Computed values

| formula | space group | system | functional | remark | result |
|---|---|---|---|---|---|
| MoPtSi (molybdenum platinum silicide) | Cmmm | - | DFT (PBEsol) | - | formation energy -0.28 eV per atom |
| KIn3Sb2Te2 | P-4m2 | - | hybrid DFT (HSE06) | - | calculated smallest direct gap 0.843 eV |
| Ni8PdAuSn2 intermetallic | P-1 | - | DFT (r2SCAN) | - | longest distance from Au to its first shell of neighbours 2.747 Å |
| U2RuGa8 intermetallic | P4/mmm | +0.8% [001] uniaxial strain | DFT (r2SCAN) | not the ground state; doubtful | largest spin moment on one atom 2.292 μB; energy relative to the unstrained cell 0.452 meV/atom; uniaxial stress, positive in tension 1.095 GPa |
| CuCo5 | Cmmm | +1.5% biaxial strain in the (100) plane | MACE-MPA-0 (machine-learned potential) | - | volume 11.2 Å³ per atom |
| Ga2SSe2 | Cc | - | PET-OMat-S (machine-learned potential) | - | lowest optical phonon at the zone centre (negative if imaginary) 42.60 cm⁻¹ |
| 21H-SiC | - | (0001) biaxial strain, ε = -1% | hybrid DFT (HSE06) | - | strain normal to the (0001) plane 0.207 % |
| BeZn3SeTe3 | Amm2 | - | DFT (PBEsol) | without LO-TO splitting | highest zone-center phonon 471 cm⁻¹ |
| InAg2Sb | P21/m | - | DFT (PBEsol) | - | density of states within about 0.2 eV of the Fermi level 0.347 states/eV per atom |
| BaLuCuFeO5 | P4mm | - | DFT (LDA) | not the ground state | calculated band gap 0.00 eV |
| TaNb2WC4 (tantalum niobium tungsten carbide) | R3m | R3m ordered phase, 10% dissimilar pairs | MACE-MPA-0 (machine-learned potential) | - | formation energy -0.37 eV per atom |
| NbNiSi | Imma | - | RPA@r2SCAN | - | energy relative to the Pnma structure 71.83 meV/atom |